First-principles data

HSE06+BSE gives CaBr2 (space group Fm-3m, no. 225) a n(589 nm) with excitonic effects of 2.077.

MACE-MPA-0 (machine-learned potential) predicts that Y3ScO (space group Pm-3m) has a shear modulus (VRH average) of 44.32 GPa, a VRH Young's modulus of 109.2 GPa, a second-order elastic constant C11 of 104.3 GPa, a second-order elastic constant C12 of 49.68 GPa, a second-order elastic constant C44 of 61.28 GPa and a Poisson's ratio (Hill) of 0.232.

AM05 gives Ti2Co3Al (space group R-3m, no. 166) a computed band gap E_g of 0.00 eV.

HSE06 predicts that Sc4Pt4BiSb3 (space group P-43m) (remark: doubtful: it includes the strain energy of another functional's geometry) has a mixing enthalpy with respect to F-43m ScPtSb and F-43m ScPtBi of 1.809 meV atom⁻¹.